Calculated properties

r2SCAN gives NaSnPO5 (space group C2/c) a calculated bandgap of 4.02 eV. HSE06 gives Ba3Mg3In2Ga (space group P-62m) (+2% biaxial strain in the (11-20) plane) an atomic volume of 33.6 Å³ per atom.